Computed values

HSE06 run on trirutile LiTaWO6 finished: net spin moment = 0.00 μB/atom
PBE run on AgO (P63/mmc) finished: net spin moment = 0.00 μB/atom
r2SCAN run on IrVO4 (P21) finished: net spin moment = 0.00 μB/atom
r2SCAN+U run on CrNb2O6 (Cmmm) finished: largest atomic magnetic moment = 2.89 Bohr magnetons, volume magnetization μ_0M = 0.00 T, energy by which FM order is favored over the best competing order = -205 meV per magnetic atom
r2SCAN+rVV10 run on PdCl2 (C2/c) finished: density ρ = 4.28 g/cm³, decomposition energy (negative if stable) = 31 meV atom⁻¹, cohesive energy E_c = 3.04 eV/atom [lab value: PdCl2 (orthorhombic, Pnnm): density = 4 g/cm³ (291 K); PdCl2 (phase not stated): cohesive energy = 2.83 eV per atom (heats of formation)]
r2SCAN+U run on CeCoPa2O8 (P42/nnm) finished: largest atomic magnetic moment = 2.67 Bohr magnetons, volume magnetization μ_0M = 0.00 T, energy by which FM order is favored over the best competing order = -1 meV per magnetic atom
r2SCAN run on NaReO4 (P-43m) finished: atomic volume = 16.5 Å3/atom
PBE run on V3PtB4 (Pmmm) finished: density ρ = 8.53 g/cm³, decomposition energy (negative if stable) = 50 meV atom⁻¹, cohesive energy E_c = 6.53 eV/atom, total DOS at the Fermi energy = 0.86 per eV per atom